Simulation summary

[DFT-r2SCAN] K₂SnO₃ in Pnma, No. 62: ion-clamped dielectric constant = 2.94, frequency of the softest optical mode at the Brillouin-zone center = 57 cm^-1, maximum phonon frequency ω_max at Γ (with NAC) = 713 cm^-1
[DFT-HSE06] CsLaO2 in P63/mmc: ion-clamped dielectric constant = 3.65, minimum optical vibrational frequency = 32 cm^-1, phonon ω_max = 453 cm^-1
[DFT-r2SCAN] LiScS₂ in R-3m, No. 166: ion-clamped dielectric constant = 6.15, minimum optical vibrational frequency = 178 cm^-1, maximum phonon frequency ω_max at Γ (with NAC) = 403 cm^-1, greatest of the three principal refractive indices = 2.59, maximum principal-axis Born charge Z* for Sc = 4.31 e
[DFT-HSE06] Y₂O₂(CO₃) in Cmcm, No. 63: ion-clamped dielectric constant = 3.31, frequency of the softest optical mode at the Brillouin-zone center = 58 cm^-1, maximum phonon frequency ω_max at Γ (with NAC) = 1623 cm^-1
[DFT-r2SCAN] YB3O6 in Pbcn: ion-clamped dielectric constant = 3.09
[DFT-HSE06] glaserite-type Na₂BaMg(PO₄)₂ in P-3m1, No. 164: ion-clamped dielectric constant = 2.61, frequency of the softest optical mode at the Brillouin-zone center = -105 cm^-1, maximum phonon frequency ω_max at Γ (with NAC) = 1170 cm^-1
[DFT-r2SCAN] Be(N₃)Cl in Pnna, No. 52: ion-clamped dielectric constant = 2.50
[DFT-r2SCAN] BaPb₂I₆ in P-62m, No. 189: ion-clamped dielectric constant = 6.65
[DFT-r2SCAN] α-Bi₂O₃: ion-clamped dielectric constant = 6.10
[DFT-r2SCAN] MgPtO₃ in R3c, No. 161: ion-clamped dielectric constant = 8.15, frequency of the softest optical mode at the Brillouin-zone center = 196 cm^-1, maximum phonon frequency ω_max at Γ (with NAC) = 679 cm^-1, average frequency of the IR-active modes = 461 cm^-1
[DFT-r2SCAN] Na3ScBr6 in P21/c: ion-clamped dielectric constant = 3.22, minimum optical vibrational frequency = 29 cm^-1, maximum phonon frequency ω_max at Γ (with NAC) = 285 cm^-1, greatest of the three principal refractive indices = 1.80, maximum principal-axis Born charge Z* for Sc = 3.59 e
[DFT-r2SCAN] Sr3W2O9 in C2/c: ion-clamped dielectric constant = 4.30, frequency of the softest optical mode at the Brillouin-zone center = 31 cm^-1, average frequency of the IR-active modes = 85 cm^-1
[DFT-r2SCAN] PbY₂Br₄Cl₄ in C2/m, No. 12: ion-clamped dielectric constant = 3.40
[DFT-r2SCAN] Ba₄H₄ICl₃ in P4mm, No. 99: ion-clamped dielectric constant = 3.58
[DFT-r2SCAN] KNbWO6 in Ima2: ion-clamped dielectric constant = 4.28, minimum optical vibrational frequency = -13 cm^-1, maximum phonon frequency ω_max at Γ (with NAC) = 976 cm^-1, greatest of the three principal refractive indices = 2.14, maximum principal-axis Born charge Z* for Nb = 11.18 e
[DFT-r2SCAN] CsPdTlAs2 in Cmcm: ion-clamped dielectric constant = 15.55
[DFT-r2SCAN] K₂PdSb₂ in Cmcm, No. 63: ion-clamped dielectric constant = 9.84
[DFT-r2SCAN] Cs₂Nb₃TcO₁₂ in R3m, No. 160: ion-clamped dielectric constant = 5.00, frequency of the softest optical mode at the Brillouin-zone center = 38 cm^-1, maximum phonon frequency ω_max at Γ (with NAC) = 928 cm^-1
[DFT-r2SCAN] LaIO₄ in Pc, No. 7: ion-clamped dielectric constant = 4.27
[DFT-r2SCAN] chalcopyrite CuAlSe₂: ion-clamped dielectric constant = 6.96, frequency of the softest optical mode at the Brillouin-zone center = 65 cm^-1, maximum phonon frequency ω_max at Γ (with NAC) = 388 cm^-1 [measured: electronic permittivity = 6.3 (chalcopyrite, from refractive index squared)]
[DFT-r2SCAN] Rb₃Nb₃O₆(BO₃)₂ in P31m, No. 157: ion-clamped dielectric constant = 4.09, frequency of the softest optical mode at the Brillouin-zone center = 81 cm^-1, maximum phonon frequency ω_max at Γ (with NAC) = 1372 cm^-1
[DFT-HSE06] Ca₂BN₂(N₃) in C2/m, No. 12: ion-clamped dielectric constant = 3.09, frequency of the softest optical mode at the Brillouin-zone center = 94 cm^-1, maximum phonon frequency ω_max at Γ (with NAC) = 2260 cm^-1
[DFT-r2SCAN] BaPtSe₆ in R-3, No. 148: ion-clamped dielectric constant = 11.46
[DFT-r2SCAN] CaTiO3 in R3c: ion-clamped dielectric constant = 5.22, frequency of the softest optical mode at the Brillouin-zone center = 108 cm^-1, maximum phonon frequency ω_max at Γ (with NAC) = 831 cm^-1 [measured: CaTiO3 (Pnma): electronic permittivity = 6 (300 K)]
[DFT-r2SCAN] K₂SeBr₂Cl₄ in I4/m, No. 87: ion-clamped dielectric constant = 3.80
[DFT-r2SCAN] HgSiO₂ in Fd-3m, No. 227: ion-clamped dielectric constant = 5.37, minimum optical vibrational frequency = 71 cm^-1, maximum phonon frequency ω_max at Γ (with NAC) = 1087 cm^-1, negative-permittivity bandwidth in the 770–1250 cm⁻¹ range = 71 cm^-1
[DFT-r2SCAN] Na₂Nb₂Si₃O₁₂ in P2₁3, No. 198: ion-clamped dielectric constant = 3.28, minimum optical vibrational frequency = -31 cm^-1, maximum phonon frequency ω_max at Γ (with NAC) = 1140 cm^-1
[DFT-r2SCAN] LiTlTe₂ in I-42d, No. 122: ion-clamped dielectric constant = 8.71
[DFT-HSE06] BaCN₂ in R-3m, No. 166: ion-clamped dielectric constant = 3.01, frequency of the softest optical mode at the Brillouin-zone center = 158 cm^-1, maximum phonon frequency ω_max at Γ (with NAC) = 2191 cm^-1
[DFT-r2SCAN] orthorhombic NaClO4 in Cmcm: ion-clamped dielectric constant = 2.17, minimum optical vibrational frequency = 35 cm^-1, maximum phonon frequency ω_max at Γ (with NAC) = 1207 cm^-1, 1/ε_∞ − 1/ε_0 = 0.255
[DFT-r2SCAN] KAlSi₂O₆ in P1, No. 1: ion-clamped dielectric constant = 2.23, minimum optical vibrational frequency = 52 cm^-1, maximum phonon frequency ω_max at Γ (with NAC) = 1175 cm^-1, 1/ε_∞ − 1/ε_0 = 0.259 [measured: KAlSi2O6 (leucite, I41/a): electronic permittivity = 2.27 (above 10^12 Hz)]
[DFT-r2SCAN] Na₃VO₄ in I-42m, No. 121: ion-clamped dielectric constant = 2.76, minimum optical vibrational frequency = -77 cm^-1, maximum phonon frequency ω_max at Γ (with NAC) = 894 cm^-1